Computed values

Compound  Space group  System  Functional  Remark  Result
4H-silicon carbide  -  niobium-for-carbon substitution, 4H polytype, quasi-cubic (k) C site, charge +1, Nb relaxed off the site, no free-carrier scattering, averaged over directions  PBEsol (partly with r²SCAN force constants) + T-matrix and Boltzmann transport  the same calculation in r2SCAN missed its lab check on dopants that give free carriers; the defect's scattering is probably a little low; rough, as it's largely extrapolated to long waves; from a small supercell, whose images affect the defect strongly  κ_lat(300 K) at a defect concentration of 1×10²¹ cm⁻³ 45.6 W/mK
boron nitride (BN)  F-43m  V_N, charge +3, no free-carrier scattering  HSE06 (partly with r²SCAN force constants) + T-matrix and Boltzmann transport  the same calculation in r2SCAN missed its lab check on dopants that give free carriers; the defect's scattering is probably a little low; a lower structure may have been missed; this charge state may not be the stable one  lattice thermal conductivity κL (300 K, 1e17 defects/cm³) 901 W/mK; lattice thermal conductivity κL (300 K, 1e18 defects/cm³) 865 W/mK; lattice heat conductivity for 1 × 10¹⁹ defects per cubic centimeter at room temperature 658 W/mK; kph (300 K, defect conc. 1e20 cm⁻³) 292 W/mK; κ_lat(300 K) at a defect concentration of 1×10²¹ cm⁻³ 95.5 W/mK
ZnInGaO4  R3m  Si on Ga's site, ordered model, charge +1, no free-carrier scattering, 1e20 defects/cm³, averaged over directions  r²SCAN + T-matrix and Boltzmann transport  this method missed its lab check on dopants that give free carriers; the real, disordered material conducts heat much less well  κL (300 K, defect mass perturbation only) 24.2 W/mK
beta-silicon nitride  -  magnesium-for-silicon substitution, charge -2, no free-carrier scattering, 1e20 defects/cm³, averaged over directions  HSE06 (partly with r²SCAN force constants) + T-matrix and Boltzmann transport  the same calculation in r2SCAN missed its lab check on dopants that give free carriers; this method makes the pure crystal's conductivity far too high  κL (300 K, defect mass perturbation only) 202 W/mK
zinc blende Ge0.5Si0.5  -  carbon-for-silicon substitution, ordered model, neutral  PBEsol (partly with r²SCAN force constants) + T-matrix and Boltzmann transport  the same calculation in r2SCAN missed its lab check; the real, disordered material conducts heat much less well  lattice thermal conductivity κL (300 K, 1e17 defects/cm³) 109 W/mK; lattice thermal conductivity κL (300 K, 1e18 defects/cm³) 108 W/mK; lattice heat conductivity for 1 × 10¹⁹ defects per cubic centimeter at room temperature 103 W/mK; kph (300 K, defect conc. 1e20 cm⁻³) 77.8 W/mK; κ_lat(300 K) at a defect concentration of 1×10²¹ cm⁻³ 41.0 W/mK
zinc-blende InP  F-43m  Mo on In's site, charge +1, 2 unpaired electrons, no free-carrier scattering, 1e20 defects/cm³  HSE06 (partly with r²SCAN force constants) + T-matrix and Boltzmann transport  the same calculation in r2SCAN missed its lab check on dopants that give free carriers; leaves out scattering by the defect's spin or reorientation  κL (300 K, defect mass perturbation only) 65.2 W/mK
wurtzite ZnO  P63mc  F on O's site, charge +1, no free-carrier scattering, 1e20 defects/cm³, averaged over directions  r²SCAN + T-matrix and Boltzmann transport  this method missed its lab check on dopants that give free carriers; the defect's scattering is probably a little low  lattice thermal conductivity at room temperature with defect scattering from force-constant changes only 40.2 W/mK
monoclinic hafnium oxide  P2_1/c  carbon-for-oxygen substitution, threefold O site, charge -2, no free-carrier scattering, averaged over directions  r²SCAN + T-matrix and Boltzmann transport  this method missed its lab check on dopants that give free carriers; the defect's scattering is probably a little low; the host's anharmonic force constants fit less well than usual  lattice thermal conductivity κL (300 K, 1e17 defects/cm³) 13.0 W/mK; lattice thermal conductivity κL (300 K, 1e18 defects/cm³) 13.0 W/mK; lattice heat conductivity for 1 × 10¹⁹ defects per cubic centimeter at room temperature 12.8 W/mK; kph (300 K, defect conc. 1e20 cm⁻³) 11.1 W/mK; κ_lat(300 K) at a defect concentration of 1×10²¹ cm⁻³ 6.61 W/mK
c-indium oxide  -  tungsten-for-indium substitution, C2-symmetric In site, charge +3, no free-carrier scattering, 1e20 defects/cm³  HSE06 (partly with r²SCAN force constants) + T-matrix and Boltzmann transport  the same calculation in r2SCAN missed its lab check on dopants that give free carriers; the defect's scattering is probably a little low  lattice thermal conductivity at room temperature with a boundary scattering length of 20 nm 3.13 W/mK; lattice thermal conductivity at room temperature with a boundary scattering length of 100 nm 4.83 W/mK; lattice thermal conductivity at room temperature with a boundary scattering length of 1000 nm 7.91 W/mK
sapphire (alumina)  -  antimony-for-aluminum substitution, charge -2, Sb relaxed off the site, no free-carrier scattering, 1e20 defects/cm³  r²SCAN + T-matrix and Boltzmann transport  this method missed its lab check on dopants that give free carriers; the defect's scattering is probably a little low; may not be converged in the phonon mesh; the change in the bonds probably reaches beyond the atoms calculated  in-plane (⊥ c) lattice thermal conductivity at room temperature 23.5 W/mK; κph(300 K) along c 24.0 W/mK
silicon (Si)  -  substitutional tellurium atom, charge +1, 1 unpaired electron, no free-carrier scattering  r²SCAN + T-matrix and Boltzmann transport  this method missed its lab check on dopants that give free carriers; leaves out scattering by the defect's spin or reorientation; sensitive to a small gap between the defect's levels  lattice thermal conductivity κL (300 K, 1e17 defects/cm³) 164 W/mK; lattice thermal conductivity κL (300 K, 1e18 defects/cm³) 155 W/mK; lattice heat conductivity for 1 × 10¹⁹ defects per cubic centimeter at room temperature 123 W/mK; kph (300 K, defect conc. 1e20 cm⁻³) 60.9 W/mK
bromellite (beryllium oxide)  -  lithium-for-beryllium substitution, charge -1, no free-carrier scattering, 1e20 defects/cm³, averaged over directions  PBEsol (partly with r²SCAN force constants) + T-matrix and Boltzmann transport  the same calculation in r2SCAN missed its lab check on dopants that give free carriers  κL (300 K, defect mass perturbation only) 368 W/mK
C  Fd-3m  Fe on C's site, neutral  HSE06 (partly with r²SCAN force constants) + T-matrix and Boltzmann transport  the same calculation in r2SCAN missed its lab check; rough, as it's largely extrapolated to long waves; from a small supercell, whose images affect the defect strongly  κ_lat(300 K) at a defect concentration of 1×10²¹ cm⁻³ 221 W/mK
aluminum nitride (AlN)  -  interstitial iron, charge +1, 3 unpaired electrons, no free-carrier scattering, 1e20 defects/cm³  HSE06 (partly with r²SCAN force constants) + T-matrix and Boltzmann transport  the same calculation in r2SCAN missed its lab check on dopants that give free carriers; the defect's scattering is probably a little low; leaves out scattering by the defect's spin or reorientation  in-plane (⊥ c) lattice thermal conductivity at room temperature 155 W/mK; κph(300 K) along c 143 W/mK
zinc-blende AlAs  F-43m  O on As's site, charge +1, O relaxed off the site, no free-carrier scattering, 1e20 defects/cm³  r²SCAN + T-matrix and Boltzmann transport  this method missed its lab check on dopants that give free carriers  κL (300 K, defect mass perturbation only) 59.8 W/mK
monoclinic gallium oxide  -  niobium-for-gallium substitution, octahedral Ga site, charge +2, no free-carrier scattering, 1e20 defects/cm³, averaged over directions  PBEsol (partly with r²SCAN force constants) + T-matrix and Boltzmann transport  the same calculation in r2SCAN missed its lab check on dopants that give free carriers; the defect's scattering is probably a little low  lattice thermal conductivity at room temperature with a boundary scattering length of 20 nm 4.94 W/mK; lattice thermal conductivity at room temperature with a boundary scattering length of 100 nm 7.56 W/mK; lattice thermal conductivity at room temperature with a boundary scattering length of 1000 nm 11.2 W/mK